Formula	Case	Functional	Al···C separation in the nascent bond [angstrom]	Mayer bond order of the forming Al-C bond
transition state of the gas-phase ligand exchange Ti(CH3)Cl3 + Al(N(CH3)2)3 → Ti(N(CH3)2)Cl3 + Al(N(CH3)2)2(CH3)	on the singlet potential energy surface	ωB97X-D3(BJ)	2.40	0.29